Calculated properties

* interstitial H near the interface of amorphous Al2O3 on β-Ga2O3(-201), 1.2 Å into the amorphous Al2O3 from interface 2, bonded to 1 O at charge +1, bonded to 1 Ga at charge -1: TASK (remark: one site in one model; one charge is only metastable; the same calculation in HSE06 missed its lab check) ε(+1/0) above the β-Ga2O3 valence band maximum 5.31 eV